tetragonal Mn₅B₃ [I4/mcm] / r2SCAN / magnetic moment per atom: 1.08 Bohr magnetons per atom
tetragonal Li₆Mg₆GaAlP₈ [P4̄2m] / r2SCANh / magnetic moment per atom: 0.00 Bohr magnetons per atom
monoclinic GaSn₃Sb [C2/m] / r2SCAN+rVV10 / magnetic moment per atom: 0.00 Bohr magnetons per atom
monoclinic NiCoV₂O₇ [Cc] / r2SCAN+U / magnetic moment per atom: 0.00 Bohr magnetons per atom